We ran WC on a freestanding sheet of zirconium disulfide (ZrS2) (uniaxial strain of -0.75% parallel to the shortest primitive vector) and found that its electron affinity is 5.34 eV. When a freestanding sheet of GeYSbTe4 is calculated with PBE (remark: doubtful), the electron affinity is 3.63 eV. When a freestanding sheet of AsSbS3 is calculated with HSE06 (remark: doubtful), the electron affinity is 4.83 eV. We ran PBEsol on a freestanding sheet of MnBi2Te4 (manganese bismuth telluride) (in-plane strain: +0.8%, biaxial) and found that its electron affinity is 4.17 eV. We ran PBE on a freestanding sheet of ordered CrI0.5Br2.5 (remark: doubtful) and found that its electron affinity is 4.55 eV. We ran LAK on a freestanding sheet of NbOBrI (in-plane strain: +0.75%, biaxial) and found that its electron affinity is 4.62 eV. When a freestanding sheet of copper indium diselenide (CuInSe2) is calculated with PBEsol, the electron affinity is 4.32 eV. When a freestanding sheet of HfSSe is calculated with PBE, the electron affinity is 4.94 eV. When a sheet of BiGe2SbS5 (+1.5% biaxial strain in its plane) is calculated with PBEsol (remark: doubtful), the electron affinity is 5.23 eV. We ran PW91 on a freestanding sheet of platinum ditelluride (PtTe2) and found that its electron affinity is 4.10 eV. We ran PBEsol on a freestanding sheet of tin disulfide (SnS2) (in-plane strain: +3%, biaxial) and found that its electron affinity is 5.39 eV. We ran rSCAN on a sheet of ScSbS3 (remark: doubtful) and found that its electron affinity is 5.24 eV. When a sheet of PtSe2 is calculated with r²SCAN, the electron affinity is 4.38 eV. We ran rSCAN on a freestanding sheet of HfZrSnSe6 (hafnium zirconium tin selenide) (in-plane strain: +4.5%, biaxial) and found that its electron affinity is 5.55 eV. We ran HSE06 on a sheet of MoSSe (remark: doubtful) and found that its electron affinity is 3.45 eV. When a freestanding sheet of PbSnSSe (in-plane strain: -1.5%, biaxial) is calculated with LDA (remark: doubtful), the electron affinity is 3.59 eV. We ran PBEsol on a sheet of Sn2TiS6 and found that its electron affinity is 6.27 eV. When a freestanding sheet of indium monoselenide (InSe) is calculated with PBEsol, the electron affinity is 3.72 eV. When a freestanding sheet of InAlO3 (indium aluminum oxide) is calculated with PBE (remark: doubtful), the electron affinity is 7.13 eV. We ran PBE on a freestanding sheet of Pt3GeSe4 (remark: doubtful) and found that its electron affinity is 5.25 eV. When a sheet of InS is calculated with HSE06, the electron affinity is 4.01 eV. When a freestanding sheet of GeBiSbTe4 is calculated with LDA (remark: doubtful), the electron affinity is 5.20 eV. When a freestanding sheet of SnPbBi4Te8 (tin lead bismuth telluride) is calculated with PBEsol (remark: doubtful), the electron affinity is 5.09 eV. We ran HSE06@PBE on a sheet of WMoTe4 and found that its electron affinity is 3.32 eV.